Simulation summary

* BiInSe3 [R3m], F on the Se site, site 3a at 0 0 0.82: r²SCAN+rVV10 with HSE06 band edges transition level above valence band (+1/0) 1.22 eV, transition level below conduction band (+1/0) 0.00 eV